First-principles data

a regular Si-Si bond with added H and OH near the interface of SiO2 on Si(001) (model 2) (Si side of interface 1, d = 1.9 Å) was studied in HSE06 (remark: one site in one model; a lower structure may be missing; not checked against measurements), where its passivation reaction energy (negative if exothermic) exchanging atoms with H2 molecules and O2 molecules (Fermi level at mid-gap of Si) equals -3.21 eV and its passivation reaction energy (negative if exothermic) from H2O (Fermi level at mid-gap of Si) equals -0.6 eV.
A C atom (bonded to H, C and N; one of 2 alike) of intact adsorbed 1,3-dimethylimidazol-2-ylidene on dried amorphous SiO2, with strained, exposed Si and 1.4 free OH per nm² (coverage 0.69 per nm²) was studied in PBEsol ΔSCF on r2SCAN+rVV10 geometries (remark: its lab check passed, but had no case like this; one small patch, and a learned potential made the glass; the surface is metastable, as it has a lower form), where its C 1s XPS binding energy referred to the vacuum level of the surface before adsorption and calibrated to a single measured peak equals 292.36 eV.
Within HSE06 on r2SCAN+rVV10 geometries, nonpolar orthorhombic Pbcn Hf0.5Zr0.5O2 co-doped with 12.5% Al on the cation sublattice and 6.25% F on the anion sublattice (fully relaxed Hf14Zr14Al4O60F4 supercell, one special quasi-random structure) (remark: not checked against measurements) is found to have a computed bandgap (counting any defect levels) of 5.79 eV.
Within scalar-relativistic LDA, an isolated pair of neutral V and Se atoms (lowest electronic state found, relative to the separate atoms) (remark: not checked against measurements) is found to have an interaction potential at an internuclear distance of 2 Å of -5.033 eV.
Within HSE06, oxygen vacancy near the a-Al2O3/a-InGaZn4O7 interface (0.7 Å into the amorphous Al2O3 from interface 1, total charge +2, reaction: H in the O vacancy + H on a nearby anion → the vacancy + H2) (remark: one path at one site in one model; the H2 is bound to the site; the reactants have a lower arrangement; not checked against measurements) is found to have an activation energy of the forward reaction of 0.02 eV and a reaction energy of -0.56 eV.
Within ωB97M-V//ωB97X-D3(BJ), the gas-phase dissociation SiF3(StBu)⁺ → SiF3⁺ + StBu (remark: not checked against measurements) is found to have a 0 K dissociation energy of 3.75 eV.
The (C_i–Ge_Si) defect complex in diamond cubic silicon (Fd-3m, cubic) (Cs geometry, charge q = -1) was studied in r²SCAN, where its average C–Si bond length (3 bonds of the defect C, 64-site supercell, single k-point) equals 1.782 Å and its net spin magnetic moment equals 1 μ_B.
Within PBEsol, interstitial F at the Σ3 (112)[1-10] symmetric tilt grain boundary in L12 Al3Sc (one solute atom per 1.64 nm²) (remark: not checked against measurements) is found to have a ground-state-site segregation energy from an interstitial site in bulk Al3Sc (negative if energetically favourable) of -1.03 eV.
wurtzite AlN doped with 33.3% Gd on the cation sites (fully relaxed Al32Gd16N48 supercell, one special quasi-random structure) was studied in r²SCAN, where its c-axis longitudinal acoustic velocity with piezoelectric stiffening equals 6.92 km s⁻¹.
An ordered monolayer of the thiol C6H6S (R-SH → RS* + H*, R = phenyl, H* on a surface anion) on HfO2(001) (monoclinic, clean surface) (2-molecule cell, 3.79 molecules/nm²) was studied in rev-vdW-DF2 (remark: not checked against measurements), where its per-molecule reaction energy ΔE_r (from the uncoated surface and gaseous reactant, ΔE_r < 0 favorable) equals -1.67 eV and its reaction energy per unit area relative to the uncoated surface and gas-phase molecules (negative = favorable) equals -6.3 eV/nm².
Within r²SCAN, 3C-SiC (F-43m) containing 3.0×10²¹ cm⁻³ of substitutional Te_Si (6.25% of the Si sublattice) (periodic dopants in the neutral charge state, lattice vectors of the r2SCAN-relaxed undoped host, spin-orbit effects omitted) (remark: the same calculation in HSE06 missed its lab check) is found to have a computed change in the gap between the host-like VBM and CBM on doping of -0.139 eV.
Within HSE06, an O vacancy near the Al2O3/Ga-terminated GaAs(001) interface (1.1 Å into the amorphous Al2O3 from interface 1, the upper cation-terminated (001) face of GaAs against Al2O3, total charge +1, reaction: H in the O vacancy → the vacancy + H on a nearby anion) (remark: one path at one site in one model; not checked against measurements) is found to have an activation energy of the forward reaction of 1.40 eV, a backward barrier of 0.74 eV and a reaction energy of 0.66 eV.
An In atom (with a share of the trapped electrons; neighbours O at 2.11, 2.15, 2.16, 2.25 and 2.35 Å; nearest metal In at 2.72 Å; 3.14 Å from the defect) at interstitial H (charge -1; as a hydroxyl; nearest metals In at 2.6 Å, In at 2.6 Å, In at 2.6 Å, In at 2.8 Å and In at 3.1 Å) in amorphous In-Ga-O with In:Ga = 3:1 was studied in LAK ΔSCF on r2SCAN geometries (remark: not checked against measurements; a learned potential made the glass; it may ionize in a larger cell; metals trap two of the electrons, and in HSE06 such forms are almost never as stable as charge +1; includes a lasting rearrangement of the glass; without the cell's charged background, about 0.2 eV higher per unit of positive charge), where its In 3d XPS binding energy shift vs. the mean over In atoms in the defect-free film equals -1.01 eV.
Ag hopping between interstitial positions in m-zirconium oxide (path: the lowest for long-range travel, charge +1) was studied in HSE06 (remark: a rival form or path lies close; not checked against measurements), where its lowest principal value of the elastic dipole difference, saddle point minus orientation-averaged ground state (positive = expansive) equals 1.0 eV, its intermediate principal value of the saddle-point elastic dipole tensor relative to the orientation-averaged ground state (positive = expansive) equals 9.9 eV and its largest principal value of the saddle-point elastic dipole tensor relative to the orientationally averaged ground-state dipole tensor (positive for lattice expansion) equals 15.8 eV.
Within HSE06, an intact O2 molecule in the interstitial space of amorphous In–Ga–Zn oxide (In/Ga/Zn = 2/1/2) (void-adjacent site where it sits as triplet O2 in charge state 0, one O not bonded to any metal, the other bonded to Zn at 2.44 Å) (remark: a learned potential made the glass; not checked against measurements, and a related check on crystals missed; one site in one model; includes a lasting rearrangement of the glass) is found to have a (0/2−) defect level below the bottom of the conduction band of 0.45 eV, a (0/−) defect level below the bottom of the conduction band of 0.72 eV and a (−/2−) defect level below the bottom of the conduction band of 0.18 eV.
the formation of cyclo[CCHCHCHCHCH]* and H* from C6H6* on the (110) surface of W was studied in harmonic transition-state theory on r2SCAN+rVV10//rev-vdW-DF2 (remark: the same calculation in rev-vdW-DF2 missed its lab check on barriers), where its 200 °C forward rate constant, log10(k/s⁻¹) equals 5.1, its 300 °C forward rate constant, log10(k/s⁻¹) equals 6.5, its 400 °C forward rate constant, log10(k/s⁻¹) equals 7.6, its log10 of the reverse rate constant in s⁻¹ at 300 °C, per site at unit coverages equals 4.8 and its common logarithm of the reaction probability per molecule striking the surface from the gas at 300 °C equals 0.0.